{"compound": "Ta2RhPd", "space_group": "P4/mmm", "method": "DFT (PBEsol)", "calculated bandgap [eV]": 0.00}
{"compound": "Ba₂Zn", "space_group": "Amm2", "method": "DFT (PBEsol)", "calculated bandgap [eV]": 0.00}
{"compound": "AlC2", "space_group": "P6/mmm", "system": "on the lattice of AlB2", "method": "HISS", "calculated bandgap [eV]": 0.00}
{"compound": "Hg3SSe2", "space_group": "P3m1", "system": "at 4 GPa", "method": "HISS", "calculated bandgap [eV]": 0.42}
{"compound": "BaGa₃Si", "space_group": "I4mm", "method": "hybrid DFT (HSE06)", "calculated bandgap [eV]": 0.00}
{"compound": "Ti₂Au", "space_group": "I4/mcm", "method": "r2SCAN+SOC", "calculated bandgap [eV]": 0.00}
{"compound": "CrW₃Sb₈", "space_group": "P422", "method": "SCAN", "remark": "not the ground state", "calculated bandgap [eV]": 0.00}
{"compound": "VNb₂", "space_group": "I4/mmm", "system": "on the lattice of VMo2", "method": "HISS", "calculated bandgap [eV]": 0.00}